Simulation summary

formula, space group, system, theory, energy change ΔE on separating out solid tellurium [eV per Te atom], first-stage gravimetric tellurium release capacity [%]
rhombohedral Rh₄SbTe₇, No. 146, species: Te, optB86b-vdW, 0.54, 8.9